Calculated properties

When monoclinic Pb<sub>2</sub>Sb<sub>2</sub>O<sub>7</sub> in C2/m is calculated with LDA, the enthalpy of formation is -1.5 eV/atom. When tetragonal Cd<sub>2</sub>HgZnTe<sub>4</sub> in P-4m2 is calculated with GAM, the enthalpy of formation is -0.3 eV/atom. When chalcopyrite ZnSnSb<sub>2</sub> is calculated with N12, the enthalpy of formation is 0.0 eV/atom. We ran PET-OMat-S (machine-learned potential) on Ga4NP2Sb in P3m1 and found that its enthalpy of formation is -0.1 eV/atom. We ran vdW-DF-cx on orthorhombic K<sub>4</sub>Cu<sub>4</sub>Se<sub>3</sub>S in Imm2 (remark: doubtful: it includes the strain energy of another functional's geometry) and found that its enthalpy of formation is -0.7 eV/atom. We ran optB88-vdW on tetragonal HfZrAg<sub>2</sub> in P4mm and found that its enthalpy of formation is -0.1 eV/atom. We ran LDA on hexagonal BaCuGe in P-6m2 and found that its enthalpy of formation is -0.4 eV/atom. We ran r2SCAN on tetragonal CaZnAsN in P4/nmm and found that its enthalpy of formation is -0.5 eV/atom. When monoclinic Sn<sub>4</sub>S<sub>2</sub>SeTe in Cm is calculated with LDA (remark: doubtful: it includes the strain energy of another functional's geometry), the enthalpy of formation is -0.4 eV/atom. When tetragonal LiInS<sub>2</sub> in P-4m2 is calculated with RPA@r2SCAN, the enthalpy of formation is -1.2 eV/atom. When rhombohedral SrCd<sub>2</sub>TeO<sub>6</sub> in R-3 is calculated with r2SCAN+D4, the enthalpy of formation is -1.7 eV/atom. When cubic K<sub>2</sub>TeI<sub>6</sub> in Fm-3m is calculated with LDA (remark: doubtful: it includes the strain energy of another functional's geometry), the enthalpy of formation is -1.0 eV/atom. We ran vdW-DF on InTaO4 in C2/m (remark: doubtful: it includes the strain energy of another functional's geometry) and found that its enthalpy of formation is -2.5 eV/atom. We ran r2SCAN on orthorhombic ScInCdAl in Pmmm and found that its enthalpy of formation is -0.4 eV/atom. We ran LDA on YAgSeS in P3m1 and found that its enthalpy of formation is -1.3 eV/atom. We ran r2SCAN on rhombohedral CsGeF<sub>3</sub> in R3c and found that its enthalpy of formation is -2.6 eV/atom. When tetragonal Ba<sub>4</sub>MgCd in P4/mmm is calculated with HSE06, the enthalpy of formation is -0.1 eV/atom. We ran r2SCAN+D3(BJ) on tetragonal K<sub>4</sub>H<sub>3</sub>F in I4/mmm and found that its enthalpy of formation is -1.0 eV/atom. When orthorhombic K<sub>2</sub>Li<sub>4</sub>BiAs in Pmm2 is calculated with optB88-vdW, the enthalpy of formation is -0.6 eV/atom. When trigonal ScInAl<sub>2</sub>O<sub>6</sub> in P-3m1 is calculated with PBEsol, the enthalpy of formation is -2.8 eV/atom. When orthorhombic TiPdGeSi in Pmn2<sub>1</sub> is calculated with PBEsol, the enthalpy of formation is -0.5 eV/atom. When rhombohedral TaNb<sub>4</sub> in R-3m is calculated with MACE-MPA-0 (machine-learned potential) (remark: doubtful: it relaxed to a cell whose proportions differ from the given one's by over 8%), the enthalpy of formation is 0.0 eV/atom. When tetragonal Ba<sub>3</sub>Mg<sub>2</sub>Zn in P4/mmm is calculated with PET-OMAD-S (machine-learned potential), the enthalpy of formation is -0.1 eV/atom. We ran MS0 on Na2ScSbS4 in P2/m and found that its enthalpy of formation is -1.3 eV/atom.